When Ba2SrB18 [P4/mmm] is calculated with r2SCAN meta-GGA, the B_0 is 151 GPa.

When Nb6RuZn(112) surface [P4/mmm] is calculated with r2SCAN meta-GGA, the electron work function is 4.35 eV.

When carbon at an interstitial site in Fe3Ga2 [R-3m] is calculated with r2SCAN meta-GGA, the binding energy of a single interstitial C atom is -1.13 eV, the effective volume of one added carbon atom is 6.6 Å^3 and the net cell magnetic moment change ΔM for one added C atom is -1.86 μ_B.

When Mg4HgS5 [R3m] is calculated with DD-RSH-CAM with spin-orbit coupling, the computed bandgap is 3.14 eV.

When MnNi4Zn3 [P4/mmm] is calculated with r2SCAN meta-GGA, the shear modulus is 47 GPa and the Young modulus is 128 GPa.

We ran r2SCAN+rVV10 on MnVTe3(0001) surface [R-3] and found that its electron work function is 4.55 eV.

We ran HSE06 hybrid DFT on Mn2ZrS6 [P-3m1] and found that its computed smallest direct gap is 0.60 eV.

We ran r2SCAN meta-GGA on CaIn2S4(121) surface [Imma] and found that its E_surf is 0.49 J/m².

We ran r2SCAN meta-GGA on Ta2NbN [P4/nmm] and found that its B_0 is 244 GPa.

We ran r2SCAN meta-GGA on the (010) surface of monoclinic Ga2S3 [Cc] and found that its r2SCAN energy change on adsorption of CH4 without dissociation is -0.14 eV.

When LaMn2PN(112) surface [Cmcm] is calculated with r2SCAN meta-GGA, the E_surf is 1.13 J/m².

When TlCuPS3 [P21/c] is calculated with r2SCAN meta-GGA, the magnetic moment per atom is 0.00 Bohr magnetons per atom.

We ran r2SCAN+rVV10 on Cu2Ge3O8 [C2/m] and found that its density is 5.92 g/cm³, its energy above the convex hull of competing phases is 89 meV per atom and its crystal binding energy relative to isolated atoms is 4.80 eV/atom.

When Ca2V2O7 [P-1] is calculated with r2SCAN (on a learned potential's structures, which DFT didn't relax again where its forces were small, with any size correction from that potential's own relaxations), the interstitial Cu migration barrier along the lowest-energy path is 0.897 eV.

We ran r2SCAN meta-GGA on Zr3C2 [R-3m] and found that its density is 6.29 g/cm³, its energy above the convex hull of competing phases is 33 meV per atom, its crystal binding energy relative to isolated atoms is 7.31 eV/atom and its density of states at the Fermi energy is 0.42 per eV per atom.

We ran r2SCAN+rVV10 on MgBeTe2(102) surface [I-42d] and found that its IP is 5.76 eV.

When a dilute Si solute in Zr5NbC5 [C2/m] is calculated with r2SCAN meta-GGA, the solution energy of Si on the C site is 0.88 eV, the solution energy of Si on the C site at saturation is 2.50 eV and the ΔV per Si-for-C substitution is 12.9 Å^3.

We ran r2SCAN meta-GGA on a dilute N solute in Hf3Al3C5 [P63/mmc] and found that its solution energy of N on the C site is -2.35 eV, its solution energy of N on the C site at saturation is 0.87 eV and its ΔV per N-for-C substitution is -1.8 Å^3.

When Sc3SnN2 [P63/mmc] is calculated with r2SCAN meta-GGA, the cell volume per atom is 15.0 Å3/atom.

When CaCu3S3 [R-3] is calculated with r2SCAN meta-GGA, the shear modulus is 30 GPa and the Young modulus is 79 GPa.

We ran HSE06 hybrid DFT on Sr11GeV24O72 [Pm] and found that its computed bandgap is 2.81 eV.

We ran r2SCAN meta-GGA on ScPd2Sn2(010) surface [Pmmn] and found that its electron work function is 4.06 eV.

When DyTiSi [P4/nmm] is calculated with r2SCAN meta-GGA, the mean energy for a set of vacant lattice sites is 2.49 eV.

We ran HSE06 hybrid DFT on BaTi2Nb2O6 [P4/mmm] and found that its density is 6.28 g/cm³ and its energy above the convex hull of competing phases is 39 meV per atom.

We ran r2SCAN+rVV10 on Sc5As4Te(10-12) surface [P63/mmc] and found that its electron work function is 3.87 eV.

When Ho3GaO6 [Cmc21] is calculated with HSE06 hybrid DFT (remark: 4f levels left out), the computed smallest direct gap is 5.47 eV.

We ran HSE06 hybrid DFT on Ba2BeP2 [Ibam] and found that its cell volume per atom is 26.6 Å3/atom.

When K3Mg2Cl7 [I4/mmm] is calculated with r2SCAN+rVV10, the density is 2.25 g/cm³, the energy above the convex hull of competing phases is 16 meV per atom and the crystal binding energy relative to isolated atoms is 3.58 eV/atom.

We ran r2SCAN+rVV10 on InSiTe3 [P-31m] and found that its density is 5.58 g/cm³, its energy above the convex hull of competing phases is -40 meV per atom and its crystal binding energy relative to isolated atoms is 3.29 eV/atom.

We ran DFT (PBEsol) on ScMoB4 [Immm] and found that its ΔE_f is -0.78 eV/atom.

We ran r2SCAN meta-GGA on A-site-ordered perovskite CaCu3Ru4O12 and found that its magnetic moment per atom is 0.25 Bohr magnetons per atom.

When La8GaAl7O24 [Pm-3m] is calculated with HSE06 hybrid DFT, the computed bandgap is 4.85 eV.